compound & space group & system & functional & isotropic part of the surface stress tensor (positive for tension) [N/m] \\
\hline
tetragonal Fe2B & I4/mcm & (101) surface, ending in Fe over B & r2SCAN & 2.8 \\
LiRhGa2 & Fm-3m & (110) surface, ending in LiRhGa2 over LiRhGa2 & r2SCAN & 2.5 \\
Cu$_4$YCaSi$_4$ & P4/mmm, No. 123 & (001) surface, half a plane of Ca termination above Si & r2SCAN & 0.1 \\
Ga$_3$PdMg$_3$ & C2/m, No. 12 & (100) surface, half a plane of Mg termination above Pd & r2SCAN & 1.2 \\